Calculations on the (101̄0) surface of cadmium hydroxide chloride (Cd(OH)Cl) in P6₃mc, no. 186 with r²SCAN+rVV10 yield an ionization energy of 7.28 eV.